compound, symmetry, system, theory, remark, result, measured
Ba3P2SeZn, P4/mmm, -, PBEsol, doubtful: it includes the strain energy of another functional's geometry, ΔHf -1.15 eV/atom, -
FHZr2, P-4m2, at 6 GPa, LDA, -, mean atomic volume 13.2 A^3/atom, -
As2CuGaRb, P-4m2, at 2 GPa, LDA, -, ΔV/V -4.436 %, -
AsPt2Sb, P-6m2, +1% biaxial strain in the (0001) plane, SevenNet-0 (machine-learned potential), -, mean atomic volume 20.1 A^3/atom, -
Al2O6PbTi, I-42m, -, GW (G0W0@PBE), "doubtful: the step to a band edge, which was taken from another method's bands, may not hold here", calculated VBM–CBM gap 2.32 eV, -
SiO2, P6222, "+2.4% biaxial strain in the (0001) plane, other dimensions held", LDA, -, electron band mass 0.67 m₀, "SiO2 (amorphous): electron mass = 0.5 m_e (film, tunnelling effective mass, thermally grown thin oxide, Fowler-Nordheim tunnelling)"
N2SiTi, R-3m, -, SevenNet-l3i5 (machine-learned potential), -, mean atomic volume 8.2 A^3/atom, -
AuHf2, I4/mmm, -, PBEsol, -, lowest zone-center optical phonon frequency (negative if imaginary) 84.59 cm^-1, -
In2NP, P4/mmm, -, PBEsol, -, calculated VBM–CBM gap 0.00 eV, -
HfO8SiZr2, I-4, -, PBEsol, doubtful, electron band mass 2.70 m₀, -
Ga2N5SbSc2, I-4m2, -, SevenNet-l3i5 (machine-learned potential), -, ΔHf -0.68 eV/atom, -
BiLaOSe2, P4/nmm, -, PBE+D3(BJ), -, calculated minimum vertical band gap 0.848 eV, -